Simulation summary

crystal	symmetry	theory	result
AuN2Sr4	Cmcm, No. 63	r2SCAN+rVV10	strontium 4d density of states at the Fermi energy per eV per strontium atom 0.29; gold 5d density of states at the Fermi energy per eV per gold atom 0.020; nitrogen 2p density of states at the Fermi energy per eV per nitrogen atom 0.21
Al2SY4	C2/m, No. 12	r²SCAN	yttrium 4d density of states at the Fermi energy per eV per yttrium atom 0.83; aluminum 3p density of states at the Fermi energy per eV per aluminum atom 0.35; sulfur 3p density of states at the Fermi energy per eV per sulfur atom 0.051
Nb4Fe2N	Fd-3m	r²SCAN	niobium 4d density of states at the Fermi energy per eV per niobium atom 0.57; iron 3d density of states at the Fermi energy per eV per iron atom 0.76; nitrogen 2p density of states at the Fermi energy per eV per nitrogen atom 0.055
GeRuV6	Pm-3, No. 200	r²SCAN	vanadium 3d density of states at the Fermi energy per eV per vanadium atom 0.87; ruthenium 4d density of states at the Fermi energy per eV per ruthenium atom 0.29; germanium 4s density of states at the Fermi energy per eV per germanium atom 0.019; germanium 4p density of states at the Fermi energy per eV per germanium atom 0.096